Computed values

cubic Laves phase LaPt2 by r²SCAN+rVV10 -> magnetic moment 0.00 μB per atom
CsCl-type LuPd (Pm-3m) by B3LYP -> magnetic moment 0.00 μB per atom